DFT results

C-precovered Mo(321) (9.0 C per nm²) with adsorbed NH₂ (A = 1.11 nm²) was studied in rev-vdW-DF2 (remark: the surface itself rearranges; the layer rearranges into a higher form than its reference, and a lower one may exist; the search may have missed a lower arrangement of the layer; may include a further rebuilding of the surface), where its smallest bond length between N of the adsorbate and Mo of the surface equals 2.17 Å and its intra-adsorbate N–H bond length equals 1.02 Å.